HfTi$_2$C in No. 65
functional: PET-MAD-S 1.6 (machine-learned potential)
formation energy: -0.56 eV/atom

AgAu$_5$Ge$_2$ in No. 38
functional: r2SCAN-L
remark: doubtful: it includes the strain energy of another functional's geometry
formation energy: 0.15 eV/atom

BaMnPtO$_6$ in No. 149
functional: PBEsol
formation energy: -1.52 eV/atom

Cs$_2$SnHg$_2$Te$_4$ in No. 12
functional: SevenNet-0 (machine-learned potential)
formation energy: -0.59 eV/atom

Hf$_3$Cr$_3$As$_2$P in No. 174
functional: r2SCAN
formation energy: -0.66 eV/atom

Zr$_5$Sc$_3$Pb$_8$ in No. 8
functional: MS-B86bl
remark: doubtful: it includes the strain energy of another functional's geometry
formation energy: -0.28 eV/atom

Cs3Tl2GaO6 in C2/m
functional: HSE06
formation energy: -1.04 eV/atom

Pd$_2$PtNiS$_8$ in No. 12
functional: LDA
remark: doubtful: it includes the strain energy of another functional's geometry
formation energy: -0.44 eV/atom

Ag5Au3CuSn2 in Cm
functional: SG4
remark: doubtful: it includes the strain energy of another functional's geometry
formation energy: -0.01 eV/atom

TiAu$_8$ in No. 139
functional: SevenNet-0 (machine-learned potential)
formation energy: -0.17 eV/atom

SnSSe in No. 12
functional: SevenNet-l3i5+D3(BJ) (machine-learned potential)
formation energy: -0.45 eV/atom

TiCu$_2$Ga in No. 225
functional: LDA
remark: doubtful: it includes the strain energy of another functional's geometry
formation energy: -0.28 eV/atom

BaZrF$_6$ in No. 67
functional: SCAN+rVV10
remark: doubtful: it includes the strain energy of another functional's geometry
formation energy: -4.23 eV/atom

Hg$_2$ZnTe$_3$ in No. 9
functional: PET-OMAD-S (machine-learned potential)
formation energy: -0.22 eV/atom

Zr8Cu2FeNi in P422
functional: MACE-MPA-0 (machine-learned potential)
formation energy: -0.16 eV/atom

TiV3C2AsP in Cm
functional: PET-OMat-S (machine-learned potential)
formation energy: -0.72 eV/atom

IrIn$_2$O$_6$ in No. 136
functional: MACE-MPA-0 (machine-learned potential)
formation energy: -1.27 eV/atom

In$_3$GaTeS$_3$ in No. 6
functional: PBEsol+D3(BJ)
remark: doubtful: it includes the strain energy of another functional's geometry
formation energy: -0.49 eV/atom

Ba$_2$Pb$_2$HfZr$_3$O$_{12}$ in No. 115
functional: LDA
remark: doubtful: it includes the strain energy of another functional's geometry
formation energy: -3.23 eV/atom

La$_6$IrCo in No. 148
functional: HSE06
remark: doubtful: it includes the strain energy of another functional's geometry
formation energy: -0.22 eV/atom

Pd5Ag4Zn in P4/mmm
functional: r2SCAN
formation energy: -0.19 eV/atom

Mg$_2$InPN$_4$ in No. 31
functional: LDA
remark: doubtful: it includes the strain energy of another functional's geometry
formation energy: -0.97 eV/atom

Nb6SnGeC2 in Amm2
functional: r2SCAN
formation energy: -0.55 eV/atom

Al2Si2S3O3 in P1
functional: r2SCAN
formation energy: -1.81 eV/atom

Fe$_6$Co in No. 139
functional: BEEF-vdW
remark: doubtful: it includes the strain energy of another functional's geometry
formation energy: -0.01 eV/atom

Sr$_2$RuH$_6$ in No. 225
functional: rMS-RPBEl
formation energy: -0.54 eV/atom

Hf6C3N2O in C2/m
functional: SevenNet-0 (machine-learned potential)
formation energy: -1.58 eV/atom

La$_6$BiSe$_5$ in No. 12
functional: PET-OMAD-S (machine-learned potential)
formation energy: -1.72 eV/atom

Ag4Si2SeSTe4 in Cm
functional: HSE06
formation energy: -0.22 eV/atom

Pt$_4$Pd$_4$Bi in No. 139
functional: PET-MAD-S 1.6 (machine-learned potential)
formation energy: -0.13 eV/atom

Mg$_2$YNi in No. 63
functional: PBEsol
formation energy: -0.22 eV/atom

Sr$_2$Pd in No. 140
functional: LDA
remark: doubtful: it includes the strain energy of another functional's geometry
formation energy: -0.37 eV/atom